FeCo, (110)-oriented slab, about 8 Å thick, with Al for the outermost Co | PBEsol | mean nearest-neighbour distance: 2.411 Å | thickness between the outermost atoms: 6.575 Å | separation between a replacement atom and the closest atom in the rest of the thin film: 2.465 Å
tetradymite-type Sb2SeTe2, 2D sheet, 2 layers | PBE+D3(BJ) | mean nearest-neighbour distance: 2.983 Å | thickness between the outermost atoms: 16.89 Å | average spacing between adjacent layers: 9.835 Å
Ag2PdSn(100) surface in Pmn2_1, No. 31, 4.7 Å film | PBEsol | mean nearest-neighbour distance: 2.764 Å | distance between the top and bottom atomic planes of the slab: 2.604 Å | shortest interatomic distance: 2.725 Å
Ag(111) surface, 9.6 Å film | PBE | mean nearest-neighbour distance: 2.911 Å | distance between the top and bottom atomic planes of the slab: 7.114 Å | shortest interatomic distance: 2.904 Å
Sr4Bi2O(100) surface in I4/mmm, No. 139, 12.6 Å film | PBE | mean nearest-neighbour distance: 2.890 Å | distance between the top and bottom atomic planes of the slab: 10.65 Å | shortest interatomic distance: 2.446 Å
CuGaS2 in P3m1, (11-20) surface, 7.5 Å film | PBEsol | mean nearest-neighbour distance: 2.233 Å | distance between the top and bottom atomic planes of the slab: 6.437 Å | shortest interatomic distance: 2.151 Å
Mn2CoNi(110) surface in P4/mmm, No. 123, 4.0 Å film | PBEsol | mean nearest-neighbour distance: 2.377 Å | distance between the top and bottom atomic planes of the slab: 2.104 Å | shortest interatomic distance: 2.370 Å
VTiCN(11-20) surface in R3m, No. 160, 8.8 Å film | LDA | mean nearest-neighbour distance: 1.973 Å | distance between the top and bottom atomic planes of the slab: 7.403 Å | shortest interatomic distance: 1.886 Å
GaAlN2 in P4/mmm, (110) surface, 16.6 Å film | PBEsol | mean nearest-neighbour distance: 2.054 Å | distance between the top and bottom atomic planes of the slab: 14.63 Å | shortest interatomic distance: 1.989 Å
rock salt AgCl(001) surface, 5.6 Å film | PBE | mean nearest-neighbour distance: 2.740 Å | distance between the top and bottom atomic planes of the slab: 3.017 Å | shortest interatomic distance: 2.740 Å
RbCl in Pm-3m, (110) surface, 11.0 Å film | PBEsol (remark: doubtful) | mean nearest-neighbour distance: 3.328 Å
PdNi(10-10) surface in R-3m, No. 166, 5.4 Å film | PBE | mean nearest-neighbour distance: 2.517 Å | distance between the top and bottom atomic planes of the slab: 4.690 Å | shortest interatomic distance: 2.427 Å